Simulation summary

tetragonal Hf₂PdSb₃ (P4̄m2), crystal structure from r2SCAN | r2SCAN meta-GGA | average Fermi velocity 6.35 ×10⁵ m/s
V3PN (Cmcm), r2SCAN structure, axes a < c < b | DFT (PBEsol) | average Fermi velocity 2.88 ×10⁵ m/s
TaSn2 (Fddd), r2SCAN structure, axes a < b < c | HSE06 hybrid DFT | average Fermi velocity 5.70 ×10⁵ m/s
cubic LuB₁₂ (Fm3̄m), crystal structure from r2SCAN | r2SCAN meta-GGA | average Fermi velocity 11.2 ×10⁵ m/s
hexagonal YHg₃ (P6₃/mmc), crystal structure from r2SCAN | HSE06 hybrid DFT | average Fermi velocity 8.56 ×10⁵ m/s
CsCl-type CaHg (Pm-3m), r2SCAN structure | DFT (PBEsol) | average Fermi velocity 8.77 ×10⁵ m/s
orthorhombic HfCoP (Pnma), r²SCAN geometry, b < a < c setting | HSE06 hybrid DFT (remark: its Fermi surface is small, so slight doping could change this greatly) | average Fermi velocity 3.65 ×10⁵ m/s
Mg3Hg (P63/mmc), r2SCAN structure | r2SCAN meta-GGA | average Fermi velocity 8.78 ×10⁵ m/s